Computed values

Formula, Space group, System, Functional, Remark, Result
α-cristobalite SiO2(101) with 4.9 single silanols per nm², -, "reaction O-SiH3* + H2O2 → O-SiH2(OH)* + H2O (oxidant's insertion; following O-H* + SiH3(NiPr2) → O-SiH3* + HNiPr2; the grafted Si is bonded to one O of the surface), 1.63 nm² cell", transition-state theory on HSE06-D3(BJ)//r2SCAN+rVV10, not checked against measurements, "log10 of the rate constant of crossing the barrier in s⁻¹ (from the adsorbed state, 300 °C) 2.4; log10 of the rate constant of crossing the barrier in s⁻¹ (from the adsorbed state, 400 °C) 3.7"
elemental silicon-I, -, "substitutional Ge dopant complexed with a substitutional Te dopant, charge 0, atom: Si with 3 Si at 2.34 Å and 1 Te at 2.63 Å, 2.6 Å from the defect", PBEsol ΔSCF on r2SCAN geometries, "such values missed their lab check; one k-point can split like atoms by about 0.3 eV; the frozen core may make Si's shifts 10 to 20% too large; less sure, as charge may have moved towards the hole", core-level Si 2p binding-energy shift (relative to the perfect crystal) 0.33 eV
Al1 N1 Ti2, "P63/mmc, no. 194", "vacancy-mediated Ta diffusion, substitutional on the Al site, paired with V_Al", r²SCAN, this method missed its lab check; diffusion in real samples may be far faster, activation energy of diffusion with equilibrium vacancies (against bulk Al) 4.29 eV
reaction Rh(Me-amd)(CO)2* → Rh(CO)2* + Me-amd* on Rh(111) precovered with 15.9 Zn per nm², -, "1.57 nm² cell, Me-amd: N,N'-dimethylacetamidinate", harmonic transition-state theory on optB88-vdW//rev-vdW-DF2, "the same calculation in rev-vdW-DF2 missed its lab check on clean surfaces' barriers; the saddle is mainly another motion than the bond's breaking; may be too fast, as any rise to the separated fragments isn't counted", log10 of the forward rate constant in s⁻¹ (200 °C) 10.6; log10 of the forward rate constant in s⁻¹ (300 °C) 10.9; log10 of the forward rate constant in s⁻¹ (400 °C) 11.2; log10 of the reaction probability per collision from the gas (300 °C) 0.0
cubic zinc-blende AlN with 12.5% of the cations substituted by Sr and 12.5% by Sn, -, "zero stress, one Al36Sr6Sn6N48 special quasirandom structure (SQS)", GGA-PBEsol, not checked against measurements, energy relative to the wurtzite phase 37.4 meV per formula unit
α-aluminium oxide, "R-3c, no. 167", "Al-site Ge, total magnetic moment 0 μB for q = +1 and 1 μB for q = 0", HSE06, one charge is never the lowest (negative U), transition level above valence band (+1/0) 5.95 eV; transition level below conduction band (+1/0) 2.16 eV
bilayer of GaSe-type In2SeTe (Se-In-In-Te from the bottom) in AbbA CbbC stacking, -, "stacking sequence read from the bottom up, capital letters denote anions", LDA, not checked against measurements, calculated band gap 0.7 eV
a-InGaZnO (In:Ga:Zn = 5:1:6), -, "Ga atom (bonded to 4 O at 1.82 to 1.89 Å), pristine, quenched model 7", LAK on r2SCAN geometries, "such values missed their lab check; a learned potential made the glass; the sign means little, as η is near 1", quadrupole coupling C_Q of ⁷¹Ga -14.0 MHz
adsorbed MoOBr on the Mo–Si-terminated t-MoSi2(110) surface (t = tetragonal), -, -, r2SCAN+rVV10//rev-vdW-DF2, the same calculation in rev-vdW-DF2 missed its lab check on binding energies, harmonic free energy of adsorption at 10 Pa (200 °C) -3.93 eV; harmonic free energy of adsorption at 10 Pa (300 °C) -3.63 eV; harmonic free energy of adsorption at 10 Pa (400 °C) -3.33 eV
"Al(CH3)2Cl* → Al(CH3)Cl* + CH3* over CoAl(110) terminated by Al and Co, PF3 precoverage 3.3 nm⁻²", -, slab cell with a surface area of 0.91 nm², harmonic transition-state theory on rev-vdW-DF2, "this method missed its lab check on clean surfaces' barriers; may be too fast, as any rise to the separated fragments isn't counted", "log10 of the reaction probability per collision from the gas (300 °C, if the layer doesn't block it) 0.0"
dititanium nitride, "P42/mnm, no. 136", "Rh dissolved, element-rich limits at μi = μi(pure element) or where a vacancy formation energy reaches zero, other compounds neglected", r²SCAN, this method missed its lab check, "equilibrium activation energy of diffusion by Ti vacancies, from its most stable site (Ti-rich) 5.62 eV; equilibrium activation energy of diffusion by Ti vacancies, from its most stable site (N-rich) 3.42 eV"
monoclinic hafnium dioxide, "P21/c, no. 14", "interstitial Ir, charge 0, spin 1/2, about C1 symmetry, nucleus: O with 1 Ir at 2.07 Å and 3 Hf at 2.15 to 2.20 Å, 2.07 Å from the atom with the most spin", HSE06, this charge is never the stable one, isotropic ¹⁷O hyperfine coupling a -8.49 MHz; axial ¹⁷O hyperfine coupling b (A∥ = a + 2b) -0.99 MHz; quadrupole coupling eQVzz/h of ¹⁷O -4.84 MHz; field-gradient asymmetry η 0.63; net spin on the atom (in its Voronoi cell) 0.005 electrons; net s spin on the atom (in its PAW sphere) 0.001 electrons
wurtzite gallium(III) nitride, "P63mc, no. 186", "Ga-site Ca complexed with a missing N atom, charge +2, atom: Ga with 3 N at 1.86 to 1.87 Å, 2.4 Å from the defect", r²SCAN, the vacancy's electrons may be shared out unevenly, Bader charge of Ga (ground state) 1.43 e; change in the Bader charge of Ga (from the perfect crystal) -0.18 e
bare anatase TiO2(101), -, "C atom (bonded to 3 H and Si; one of 3 alike) of intact adsorbed SiMe3Cl, coverage 0.86 per nm²", HSE06 ΔSCF on r2SCAN+rVV10 geometries, "not checked against measurements; at best metastable, as a reacted form is lower", core-level C 1s binding-energy shift (relative to C bonded to 3 H and Si in gaseous SiMe3Cl) -0.02 eV
AlMe2(OiPr) adsorbed on bare β-Si3N4(0001), -, "non-dissociative adsorption, θ = 0.67 nm⁻²", ωB97M-V//r2SCAN+rVV10, "not checked against measurements; counts from the monomer, though the vapour can be largely dimers; the surface is metastable, as it has a lower form; at best metastable, as a reacted form is lower in r2SCAN+rVV10", adsorption energy (negative if bound) -5.51 eV
the reaction HCOOH* → CHOH* + O* on Ru(10-15) precovered with 2.4 Me-amd per nm², -, "1.69 nm² cell, Me-amd: N,N'-dimethylacetamidinate", harmonic transition-state theory on rev-vdW-DF2, this method missed its lab check on clean surfaces' barriers; any barrier to entering the layer is left out, "log10 of the reaction probability per collision from the gas (300 °C, if the layer doesn't block it) -2.4"
triniobium aluminide, "Pm-3n, no. 223", "unsupported nanowire of diameter 0.92 nm with its axis along [110], made, Al7Nb21 per period, 28 atoms in total", PBEsol on rescaled r2SCAN geometries, this method missed its lab check on elements' work functions, work function 3.59 eV
uncovered amorphous InGaZnO4, -, "band of the antisymmetric deformation of CH3 bonded to Al (2 modes per cell) at the reacting site after the step AlMe2* → AlMe* + Me* (earlier: AlMe3 monomer dissociates at its bond to Me), 1.2 nm² per periodic cell", GGA-PBEsol, "such values missed their lab check in r2SCAN+rVV10; one small patch, and a learned potential made the glass; the product may have lower forms", harmonic wavenumber (intensity-weighted mean) 1376 cm-1
w-aluminium nitride, -, "N-site C complexed with Al-site Ti, charge 0, atom: Ti with 1 C at 1.90 Å and 3 N at 1.96 Å, part of the defect", HSE06 ΔSCF on r2SCAN geometries, "such values missed their lab check, which had only other elements", core-level Ti 2p binding-energy shift (relative to Ti on Al's site at charge +1) -1.64 eV
"SiC (polytype 3C, space group F-43m, dopant Se, C-site dopant occupancy 6.25%, concentration 3.0×10²¹ cm⁻³)", -, "regularly spaced neutral dopants, constrained to the pristine r2SCAN cell, no SO coupling", HSE06 on r2SCAN geometries, not checked against measurements, Fermi level above the conduction band edge (undoped host with as many electrons in rigid bands) 1.439 eV; density of states at the Fermi level (undoped host with as many electrons in rigid bands) 7.9e+21 per eV per cm³
grain boundary diffusion of Ta along the Σ5 (210)[001] symmetric tilt grain boundary in fcc Cu, -, -, r²SCAN, this method missed its lab check; may depend on the cell's width, migration barrier of the pair of substitutional Ta and a vacancy on Cu sites (along [001]) 1.17 eV; migration barrier of the pair of substitutional Ta and a vacancy on Cu sites (along [1-20]) 1.79 eV
dissociation of adsorbed SiH2Cl2 into adsorbed SiHCl2 and H on Ni/Si-terminated NiSi(111) with 6.9 preadsorbed Cl atoms per nm², -, slab cell with a surface area of 1.16 nm², harmonic transition-state theory on rev-vdW-DF2, this method missed its lab check on clean surfaces' barriers, "log10 of the forward rate constant in s⁻¹ (200 °C) 4.7; log10 of the forward rate constant in s⁻¹ (300 °C) 5.9; log10 of the forward rate constant in s⁻¹ (400 °C) 6.8; log10 of the reaction probability per collision from the gas (300 °C, if the layer doesn't block it) -7.0"
V_Ga near the interface of Si3N4 on the polar faces of Al0.25Ga0.75N, -, "interface 1, metal-polar (0001) surface of Al0.25Ga0.75N adjoining Si3N4: site 5.8 Å within Al0.25Ga0.75N, bonded to 4 N", HSE06, one site in one model; this method missed its lab check, isotropic N-14 hyperfine coupling of the atom with the most spin (charge state -1) 18.8 MHz
4H-carborundum, -, "Si-site Tc, 4H polytype, charge +1, spin 1, on the quasi-cubic site of Si, about C3v symmetry, nucleus: Si with 4 C at 1.87 to 1.91 Å, 3.09 Å from the atom with the most spin, mean of 3 alike", HSE06, the isotropic part lacks core polarization, isotropic ²⁹Si hyperfine coupling a -22.4 MHz; axial ²⁹Si hyperfine coupling b (A∥ = a + 2b) -2.16 MHz